DFT results

r2SCAN predicts that V12ZnAl3 in Pmmm has a Fermi-level density of states of 1.02 per eV per atom.
r2SCAN gives Sc3Ni4B4C3 in I4/mmm a L* of 76, a CIE a* of -1, a CIELAB b* of 4 and a metric chroma C*ab of 4.
r2SCAN gives V12CrGa3 in Pmmm a Drude plasma energy ħΩ_p of 2.33 eV, an rms Fermi velocity ⟨v_F²⟩^(1/2) of 1.88 ×10⁵ m/s, an interconnect figure of merit ρλ of 18.8 ×10⁻¹⁶ Ω m², an ωp,min of 2.12 eV, a maximum plasma energy ħω_p of 2.44 eV and a ρ × λ (best axis) of 17.3 ×10⁻¹⁶ Ω m².
r2SCAN predicts that Sr2Au2In3 in C2/m has a heat of formation of -0.61 eV per atom.
r2SCAN predicts that Ti8RhPd3 in P4/mmm has a Drude plasma energy ħΩ_p of 3.90 eV, an rms Fermi velocity ⟨v_F²⟩^(1/2) of 3.93 ×10⁵ m/s, an interconnect figure of merit ρλ of 13.3 ×10⁻¹⁶ Ω m², an ωp,min of 2.65 eV, a maximum plasma energy ħω_p of 4.40 eV and a ρ × λ (best axis) of 10.4 ×10⁻¹⁶ Ω m².
r2SCAN predicts that Ca3CuAl3Ge2 in P-62m has a n(Cu 3d) per atom summed over filled states of 9.7, an occupied Cu 3d band center relative to the Fermi level of -3.47 eV, a n(Al 3p) per atom summed over filled states of 2.5, an occupied Al 3p band center relative to the Fermi level of -3.07 eV, a n(Ge 4s) per atom summed over filled states of 1.5 and an occupied Ge 4s band center relative to the Fermi level of -8.49 eV.
r2SCAN gives K2Li2TiS4 in P42/mcm a cell volume per atom of 24.1 Å³ per atom.
r2SCAN+rVV10 gives K6EuBr8 in Fm-3m a Eu magnetic moment of 6.90 Bohr magnetons.